{"formula": "orthorhombic Rh2Cr", "sg": "Immm", "xc": "PBEsol", "remark": "not the ground state; doubtful", "bulk elastic modulus [GPa]": 291}
{"formula": "orthorhombic Sn2Pd", "sg": "Pnnm", "xc": "HSE06", "bulk elastic modulus [GPa]": 85}
{"formula": "hexagonal PdNbSi", "sg": "P-62m", "xc": "MACE-MPA-0 (machine-learned potential)", "bulk elastic modulus [GPa]": 193}
{"formula": "tetragonal CuNiMg2", "sg": "P4/mmm", "xc": "PET-OMat-S (machine-learned potential)", "bulk elastic modulus [GPa]": 78}